DFT results

* diamond-cubic Ge (Fd-3m), vacancy of Ge next to interstitial H, at the measured lattice, charge -2, spin 1/2, about Cs symmetry, nucleus: Ge with 4 Ge at 2.45 to 2.46 Å, 4.27 Å from the atom with the most spin, mean of 2 alike: PBEsol on HSE06 geometries (remark: probably depends on the cell's size; sensitive to the k-mesh; the isotropic part lacks core polarization) isotropic hyperfine coupling A_iso of the ⁷³Ge nucleus -3.54 MHz, ⁷³Ge axial hyperfine parameter b (defined by A∥ = a + 2b) -1.11 MHz